PET-MAD-S 1.6 (machine-learned potential) gives Rh6TiV [P4/mmm, No. 123] an elastic constant C44 of 170.0 GPa, a Poisson's ratio (Hill average) of 0.257, a longitudinal speed of sound in a polycrystal of 6.072 km/s, a transverse speed of sound in a polycrystal of 3.474 km/s and an elastic Debye temperature of 480.5 K. PET-MAD-S 1.6 (machine-learned potential) gives Sc2La2Ge2N [I4/mmm, No. 139] an elastic constant C44 of 30.46 GPa, a Poisson's ratio (Hill average) of 0.229, a longitudinal speed of sound in a polycrystal of 4.577 km/s, a transverse speed of sound in a polycrystal of 2.714 km/s and an elastic Debye temperature of 319.1 K. PBEsol gives AuRhCuZn [F-43m] an elastic constant C44 of 104.3 GPa, a Drude plasma energy (mean over directions) of 5.347 eV, a resistivity times mean free path, ρλ (mean over directions) of 14.60 10⁻¹⁶ Ω m² and a Poisson's ratio (Hill average) of 0.364. PET-MAD-S 1.6+D3(BJ) (machine-learned potential) gives InScN2 [R3m, No. 160] an elastic constant C44 of 37.58 GPa, a Poisson's ratio (Hill average) of 0.347, a longitudinal speed of sound in a polycrystal of 6.216 km/s, a transverse speed of sound in a polycrystal of 3.009 km/s and an elastic Debye temperature of 408.9 K. PBEsol predicts that HfNiRhIn [F-43m] has an elastic constant C44 of 80.52 GPa, a Drude plasma energy (mean over directions) of 4.645 eV, a resistivity times mean free path, ρλ (mean over directions) of 10.41 10⁻¹⁶ Ω m², a Poisson's ratio (Hill average) of 0.379, a longitudinal speed of sound in a polycrystal of 4.469 km/s and a transverse speed of sound in a polycrystal of 1.971 km/s. PET-MAD-S 1.6 (machine-learned potential) predicts that LaAg5F8 [I-4m2] has an elastic constant C44 of 3.42 GPa, a Poisson's ratio (Hill average) of 0.447, a longitudinal speed of sound in a polycrystal of 3.512 km/s, a transverse speed of sound in a polycrystal of 1.091 km/s and an elastic Debye temperature of 149.1 K. PET-MAD-S 1.6 (machine-learned potential) gives MoNbCSn [P-3m1] an elastic constant C44 of 84.29 GPa, a Poisson's ratio (Hill average) of 0.282, a longitudinal speed of sound in a polycrystal of 5.332 km/s, a transverse speed of sound in a polycrystal of 2.939 km/s and an elastic Debye temperature of 392.7 K. PET-MAD-S 1.6 (machine-learned potential) gives SnHg2GeP4 [I-4, No. 82] an elastic constant C44 of 42.50 GPa, a Poisson's ratio (Hill average) of 0.297, a longitudinal speed of sound in a polycrystal of 4.182 km/s, a transverse speed of sound in a polycrystal of 2.246 km/s and an elastic Debye temperature of 259.3 K. EAM (force field) gives Ti4AuAg [P4/mmm] (remark: doubtful: it relaxed to a cell whose proportions differ from the given one's by over 8%) an elastic constant C44 of 45.22 GPa, a Poisson's ratio (Hill average) of 0.375, a longitudinal speed of sound in a polycrystal of 4.306 km/s, a transverse speed of sound in a polycrystal of 1.927 km/s and an elastic Debye temperature of 247.2 K. PET-MAD-S 1.6 (machine-learned potential) predicts that AgLuF4 [P4/mmm, No. 123] has an elastic constant C44 of 29.51 GPa, a Poisson's ratio (Hill average) of 0.305, a longitudinal speed of sound in a polycrystal of 4.552 km/s, a transverse speed of sound in a polycrystal of 2.409 km/s and an elastic Debye temperature of 335.5 K. rVV10 gives MgTl2Se4 [R-3m] an elastic constant C44 of 7.82 GPa and a Poisson's ratio (Hill average) of 0.344. EAM (force field) gives Au3Ti2Mg [P4/mmm, No. 123] (remark: doubtful: it relaxed to a cell whose proportions differ from the given one's by over 8%) an elastic constant C44 of 37.37 GPa, a Poisson's ratio (Hill average) of 0.386, a longitudinal speed of sound in a polycrystal of 3.498 km/s, a transverse speed of sound in a polycrystal of 1.509 km/s and an elastic Debye temperature of 192.7 K. PBEsol predicts that AgHg2AlTe4 [I-42m] has an elastic constant C44 of 21.92 GPa, a Poisson's ratio (Hill average) of 0.347, a longitudinal speed of sound in a polycrystal of 3.135 km/s, a transverse speed of sound in a polycrystal of 1.519 km/s and an elastic Debye temperature of 159.9 K. PBEsol predicts that Hg3Mg2SeTe4 [R3m, No. 160] has an elastic constant C44 of 10.35 GPa, a Poisson's ratio (Hill average) of 0.362, a longitudinal speed of sound in a polycrystal of 3.010 km/s, a transverse speed of sound in a polycrystal of 1.399 km/s and an elastic Debye temperature of 146.3 K. LDA gives YLaO2 [R-3m, No. 166] an elastic constant C44 of 41.04 GPa, a Poisson's ratio (Hill average) of 0.317, a longitudinal speed of sound in a polycrystal of 5.627 km/s, a transverse speed of sound in a polycrystal of 2.910 km/s and an elastic Debye temperature of 357.3 K. MACE-MPA-0 (machine-learned potential) gives Ti2Ba3Te6 [I4/mmm, No. 139] an elastic constant C44 of 6.65 GPa, a Poisson's ratio (Hill average) of 0.330, a longitudinal speed of sound in a polycrystal of 3.012 km/s, a transverse speed of sound in a polycrystal of 1.517 km/s and an elastic Debye temperature of 152.6 K.